Simulation summary

## hydroxylated α-Al2O3(0001) surface with 15.3 nm⁻² of bridging OH, reaction O-H* + TiCp(NMe2)3 → O-Ti(C5H5)(NMe2)2* + HNMe2 (first ligand exchange), simulation cell of area 1.37 nm²
r2SCAN+rVV10 results
remark: other bonds change too
length of the newly formed Ti–O bond in the product: 1.82 angstrom